[r²SCAN+rVV10] monoclinic HgNa2Sb2Sr in P2_1/m: net spin moment = 0.0 μ_B/atom